When Cr5 Ta1 (Cmmm, #65) is calculated with SevenNet-l3i5 (machine-learned potential), the bulk modulus is 197 GPa.